DFT results

According to HSE06, the (100) surface of La2Y2Ge2O (space group I4/mmm) (9.1 Å film) has a calculated energy band gap of 0.0 eV.